Crystal	Case	Method	Remark	Energy of the conduction valley at K relative to the band edge in the undoped host [eV]	Energy of the K valence-band valley below the valence-band maximum in the undoped host [eV]
2H-MoTe2 (P63/mmc) with F on 6.25% of the Te sites (1.6×10²¹ cm⁻³)	bulk layered crystal, periodic array of neutral dopants, at the undoped r2SCAN+rVV10 lattice, site symmetry 3m, no spin-orbit coupling	TASK on r2SCAN+rVV10 geometries	not checked against measurements; another form is close in energy, and other methods may prefer it	0.027	0.040